Compound & Case & Method & Remark & Energy of the transition state relative to the gas-phase reactant [eV] \\
\hline
CH$_{3}$CH$_{2}$OH* → CH$_{2}$CH$_{2}$OH* + H* on ethylbenzene-precovered Ru(0001) (1.3 molecules/nm²) & 1.59 nm² cell, PhEt: ethylbenzene & optB88-vdW//rev-vdW-DF2 & the same calculation in rev-vdW-DF2 missed its lab check on clean surfaces' barriers; any barrier to entering the layer is left out & 0.16 \\
reaction Rh(cod)(Cp)* → Rh(cod)* + (Cp)* on Rh(111) precovered with 5.1 O per nm² & 1.57 nm² cell, cod: 1,5-cyclooctadiene & rev-vdW-DF2 & this method missed its lab check on clean surfaces' barriers; any barrier to entering the layer is left out; the saddle is mainly another motion than the bond's breaking & -0.96 \\
the reaction MoH2Cp2* → MoHCp2* + H* on Mo(110) precovered with 1.1 (Cp) per nm² & 1.75 nm² cell & RPBE//rev-vdW-DF2 & the barrier may be far too high, as the path may not begin at the reactant's lowest pose; only an estimate, as no saddle converged & -1.62 \\
the reaction SiH2Cl2* → SiH2Cl* + Cl* on Ir(111) & - & r2SCAN+rVV10//rev-vdW-DF2 & the same calculation in rev-vdW-DF2 missed its lab check; it probably has a faster way to split; only an estimate, as no saddle converged; a reactant or product has no intact minimum & -0.48 \\